Computed values

amorphous SiO2 with 4.1 OH per nm², C atom (in C3H7ClSi; bonded to 2 H and 2 C) of the adsorbed product of the step O-H* + O-Si(nPr)Cl2* → (O)2Si(nPr)Cl* + HCl (earlier: Si(nPr)Cl3 binds at O-H and loses Cl as HCl), coverage 0.69 per nm² | PBEsol ΔSCF on r2SCAN+rVV10 geometries (remark: its lab check passed, but had no case like this; one small patch, and a learned potential made the glass; the surface is metastable, as it has a lower form; the product may have lower forms) | C 1s binding energy (referenced to the vacuum level of the adsorbate-free surface, calibrated to one measured line) 290.49 eV